gas-phase reaction AlH2(CH3) → AlH(CH2) + H2
functional: optB88-vdW//PBE0-D3(BJ)
remark: not checked against measurements
reaction enthalpy at 298 K: 252.0 kJ/mol

gas-phase reaction cyclo[C(CH3)CH2CH2CH2CH] → MeCpH + H2, MeCpH: 1-methylcyclopentadiene
functional: optB88-vdW//PBE0-D3(BJ)
remark: not checked against measurements
reaction enthalpy at 298 K: 86.4 kJ/mol

gas-phase reaction TiF4 → TiF3 + F
functional: PBE0-D3(BJ)
reaction enthalpy at 298 K: 543.2 kJ/mol
reaction entropy at 298 K and 1 bar: 153 J/(mol K)

gas-phase reaction Ta(NEt2)5 + H2O → Ta(NEt2)4(OH) + HNEt2
functional: r²SCAN-D4//PBE0-D3(BJ)
remark: not checked against measurements
reaction enthalpy at 298 K: -65.0 kJ/mol

gas-phase reaction SiMe3Cl + NH3 → SiMe3(NH2) + HCl
functional: PBE0-D3(BJ)
reaction enthalpy at 298 K: 60.1 kJ/mol
reaction entropy at 298 K and 1 bar: 8 J/(mol K)

gas-phase reaction Al(CH2CHCH2)Cl2 → Al(CH2CHCH)Cl + HCl
functional: optB88-vdW//PBE0-D3(BJ)
remark: not checked against measurements
reaction enthalpy at 298 K: 236.1 kJ/mol

gas-phase reaction Y(iPr)3 → YH(iPr)2 + propene
functional: PBE0-D3(BJ)
remark: not checked against measurements
reaction enthalpy at 298 K: 107.3 kJ/mol
reaction entropy at 298 K and 1 bar: 171 J/(mol K)

the gas-phase reaction Sb(OiPr)3 → SbH(OiPr)2 + Me2CO
functional: ωB97M(2)//PBE0-D3(BJ)
remark: not checked against measurements
reaction enthalpy at 298 K: 111.1 kJ/mol

gas-phase ligand exchange Cu(acac)2 + SiH3N(CH3)2 → Cu(N(CH3)2)(acac) + SiH3OC(CH3)(CHC(CH3)(O)), acac: acetylacetonate
functional: PW6B95-D3(BJ)//ωB97X-D3(BJ)
remark: not checked against measurements
reaction enthalpy at 298 K: 90.2 kJ/mol

gas-phase protolytic ligand exchange between WCl6 and CH3CH(CH3)OH forming W(CH3CH(CH3)O)Cl5 and HCl
functional: PW6B95-D3(BJ)//ωB97X-D3(BJ)
remark: the same calculation in ωB97M-V missed its lab check on transition metals' reaction enthalpies
reaction enthalpy at 298 K: -63.2 kJ/mol

gas-phase reaction SbH2(nPr) → SbH + C3H8
functional: CCSD(T)//PBE0-D3(BJ)
remark: not checked against measurements
reaction enthalpy at 298 K: 64.2 kJ/mol

the gas-phase reaction BMe2(OiPr) → BMe2(OH) + propene
functional: CCSD(T)//PBE0-D3(BJ)
remark: not checked against measurements
reaction enthalpy at 298 K: 60.1 kJ/mol